Simulation summary

| Formula | Space group | Case | Method | Remark | Result |
|---|---|---|---|---|---|
| Mo<sub>3</sub>Si | Pm-3n | tantalum impurity atoms dissolved, rich limits from the elemental reference phases or the onset of spontaneous vacancy formation, neglecting secondary compound phases | optB86b-vdW on r2SCAN geometries | the same calculation in r2SCAN missed its lab check; this route is in doubt | equilibrium activation energy for diffusion by the Mo vacancy mechanism, relative to its most stable site (Mo-rich limit) 5.24 eV; equilibrium E<sub>a</sub> for Mo-vacancy-assisted diffusion from the ground-state site, Si-rich 4.84 eV |
| MoN | Pnma | chromium impurity atoms dissolved, rich limits from the elemental reference phases or the onset of spontaneous vacancy formation, neglecting secondary compound phases | DFT (r2SCAN) | this method missed its lab check; the perfect host can distort, which makes this less sure; this route is in doubt | equilibrium activation energy for diffusion by the Mo vacancy mechanism, relative to its most stable site (Mo-rich limit) 3.36 eV; equilibrium E<sub>a</sub> for Mo-vacancy-assisted diffusion from the ground-state site, N-rich 2.34 eV |